First-principles data

compound	space group	system	functional	remark	result
L12 FePd3	-	+3% equibiaxial strain in (110)	PBEsol	without LO-TO splitting	highest zone-center phonon frequency 234 cm⁻¹
SnGeO4	#109	-	MACE-MPA-0 (machine-learned potential)	-	energy of mixing from GeO2 and SnO2 in the P42/mnm structure 41.70 meV/atom
AuAlSSe	#24	-	SG4	-	formation energy -0.45 eV per atom
Cd2Zn3S2Se3	#160	+2% equibiaxial strain in (11-20)	PBEsol	-	volume 23.8 Å³ per atom